Calculated properties

Within r2SCAN+rVV10//rev-vdW-DF2, hydrogenation of the surface acac ligand to Hacac* by NH3*, leaving NH2*, on Rh(111) (Hacac: acetylacetone (enol), acac: acetylacetonate) (remark: not checked against measurements; the slab's lower magnetic state isn't used) is found to have an energy of reaction with all species adsorbed separately of 0.23 eV. The reaction Si-O + H2O → Si-OH + H-O of one molecule with one Si-O bond in borophosphosilicate glass with three B and two P to 14 Si (modelled as Si28B6P4O75) (at one 1.62 Å bond picked for a low transition state, with the attacked Si bonded to 4 O, and the leaving O to 2 Si at an angle of 133° to the bond) was studied in PBE0-D3(BJ) on r2SCAN+rVV10 geometries (remark: the same calculation in r2SCAN+rVV10 missed its lab check on reaction energies; the glass is a bond-switching model), where its product-state energy with the free molecule plus empty glass as the zero of energy (negative = more stable) equals -0.47 eV. Within RPBE//rev-vdW-DF2, the loss of one H atom from adsorbed MoO(C2H5)F3 to the Mo(110) surface, leaving MoO(C2H4)F3* and H* (remark: this method puts whole depositions too far uphill) is found to have an energy of reaction with all species adsorbed separately of -0.42 eV. Within optB88-vdW//rev-vdW-DF2, the Al(CH2CHCH2)(CH3)* fragmentation step giving Al(CH3)* + CH2CHCH2* on a NiAl(110) slab with an Al/Ni mixed termination (remark: this method puts whole depositions too far uphill) is found to have an energy of reaction with all species adsorbed separately of 0.09 eV. the reaction hfac* + O* → CF3C(O)CC(CF3)O* + OH* on Ir(111) (hfac: hexafluoroacetylacetonate) was studied in rev-vdW-DF2 (remark: not checked against measurements), where its energy of reaction with all species adsorbed separately equals 0.17 eV. Within r2SCAN+rVV10, the reaction [C5H7O2]* + WF6 → F* + [C5H7O2]WF5 at a full inhibitor layer of acetylacetone (enol) (bound by Hacac + NH2* → C5H7O2* + NH3; 3.4 per nm²) on NH2/NH-terminated amorphous Si3N4 (4.3 NH2/nm², 4.3 NH/nm²) (1.16 nm² of surface per supercell) (remark: not checked against measurements; its edge-sharing tetrahedra may be unusually reactive; one patch of a glass that a learned potential made; the slab has a lower form) is found to have a ΔEr for forming the adsorbed products from the non-interacting reactants of -0.69 eV and a net reaction energy with reactants and products at infinite separation of -0.30 eV. Within ωB97M-V//r2SCAN+rVV10, the reaction [C4H12NSi]* + Mo(cht)(CO)3 → [C4H12NSi]Mo(cht)(CO)2* + CO (Mo(cht)(CO)3 = tricarbonyl(cycloheptatriene)molybdenum) at a full inhibitor layer of bis(dimethylamino)dimethylsilane (bound by SiMe2(NMe2)2 + H* → SiC4H12N* + C2H7N; 1.8 per nm²) on amorphous Al2O3 with 7.2 OH/nm² (1.11 nm² of surface per supercell) (remark: not checked against measurements; one patch of a glass that a learned potential made; the slab has a lower form) is found to have a ΔEr for forming the adsorbed products from the non-interacting reactants of 0.44 eV and a net reaction energy with reactants and products at infinite separation of 0.64 eV. the loss of one O atom from adsorbed CH2CHCH2O to the Co(0001) surface, leaving CH2CHCH2* and O* was studied in r2SCAN+rVV10//rev-vdW-DF2 (remark: not checked against measurements), where its energy of reaction with all species adsorbed separately equals -0.89 eV.